Simulation summary

According to rev-vdW-DF2, W((CH3)3CN)2(CH3NCH2)(N(CH3)2) adsorbed on W(110) has a shortest W-W bond length at the adsorbate/surface interface of 2.63 Å, a d_min(C–W), adsorbate C to surface W of 2.36 Å, a d_min(N–W), adsorbate N to surface W of 1.99 Å, a longest W-N bond length in the adsorbate of 2.42 Å, a longest C-N bond length in the adsorbate of 1.49 Å and a longest carbon-carbon bond length in the adsorbate of 1.54 Å.